Simulation summary

AgAuB2O4 [C2]
functional: rev-vdW-DF2
remark: doubtful: the cell and its end members may not have kept one structure
ΔH_mix relative to AgBO2 (C2/c) and AuBO2 (C2/c): -15.18 meV/atom